tetragonal iridium dioxide (IrO2) (P42/mnm), vacancy-mediated Na diffusion, on the Ir sublattice, in a pair with one Ir vacancy by r²SCAN (remark: not checked against measurements; a structure wasn't relaxed in its final electronic state; a saddle isn't fully relaxed; activation energies built on it missed their lab check) => migration barrier (along [1-10]) 4.02 eV, upper bound on the migration barrier (within the (1-10) plane) 4.38 eV, upper bound on the migration barrier (in all three dimensions) 4.76 eV, top of the highest hop in which the guest moves (above the lowest guest-vacancy pair) 1.60 eV
beta-gallia, (V_Ga + Hf_Ga) complex, at Ga sites with 4 O neighbors (average 1.84 Å) and 4 O neighbors (average 1.84 Å), spin moment 2 μB in the 0 charge state and 1 μB in the -1 charge state by DD-r2SCAN (remark: it has rearranged away from the named sites; one charge is never the lowest (negative U)) => mass-weighted displacement ΔQ between the charge states (0/-1) 2.74 amu^½ Å, largest displacement of an atom between the charge states (0/-1) 0.21 Å
hydroxylated wurtzite ZnO(0001) with a bridging OH density of 5.6 × 10¹⁴ cm⁻², C atom (in C2H5; bonded to 3 H and C) of reacted AlEt3 (split into C4H10Al (on O) and C2H5 (on Zn)), adsorbed at a surface density of 0.92 × 10¹⁴ per cm² by PBEsol ΔSCF on r2SCAN+rVV10 geometries (remark: its lab check passed, but had no case like this; the slab has an unscreened polarization field; the slab's own field lowers the top's lines by roughly 0.2 eV against the substrate's; other products may be lower) => core-level C 1s binding energy (from the vacuum level of the adsorbate-free surface, calibrated to one measured line) 287.66 eV
Al(N(CH3)2)F2(ad) dissociation to AlF2(ad) + N(CH3)2(ad) over Ni2Al3(10-11) (Al termination) by harmonic transition-state theory on optB88-vdW//rev-vdW-DF2 (remark: the same calculation in rev-vdW-DF2 missed its lab check on barriers; the barrier may be far too high, as the path may not begin at the reactant's lowest pose) => log10 of the forward rate constant in s⁻¹ (200 °C) 1.6, log10 of the forward rate constant in s⁻¹ (300 °C) 3.6, log10 of the forward rate constant in s⁻¹ (400 °C) 5.0, log10 of the backward rate constant in s⁻¹ (300 °C, per site at unit coverages) 6.9, log10 of the reaction probability per collision from the gas (300 °C) 0.0
elementary step Ru(chd)(CO)3(ads) → Ru(cyclo[CH2CHCHCHCHCH])(CO)3(ads) + H(ads) on CO-precovered Ru(10-15) (5.9 CO/nm²), 1.69 nm² cell, chd: 1,3-cyclohexadiene by rev-vdW-DF2 (remark: this method missed its lab check on clean surfaces' barriers; the barrier may be far too high, as the path may not begin at the reactant's lowest pose) => activation barrier from the adsorbed reactant 1.65 eV
gas-phase dissociative ionization e⁻ + MgCp(iPr) → MgCp + iPr⁺ + 2 e⁻ by ωB97M-V//ωB97X-D3(BJ) (remark: not checked against measurements) => thermochemical threshold energy at 0 K 9.54 eV
protonolysis reaction TaH2Br3(g) + H2(g) → TaH3Br2(g) + HBr(g) by CCSD(T)//ωB97X-D3(BJ) (remark: the same calculation in ωB97M-V missed its lab check on transition metals' reaction enthalpies) => reaction enthalpy at 298 K 141.2 kJ/mol
N-vacancy defect near the interface of an amorphous Al2O3 film on amorphous Si3N4, a-Si3N4 side, 5.2 Å from interface 2, site with 3 Si nearest neighbors by HSE (remark: one site in one model; a metastable level; this method missed its lab check) => vertical level above valence band of amorphous Si3N4 (charge -1 to -2) 3.88 eV, relaxation energy after the vertical transition (charge -1 to -2) 0.62 eV, vertical level above valence band of amorphous Si3N4 (charge -2 to -1) 2.40 eV, relaxation energy after the vertical transition (charge -2 to -1) 0.86 eV, mass-weighted displacement ΔQ between the charge states (-1/-2) 1.8 amu^½ Å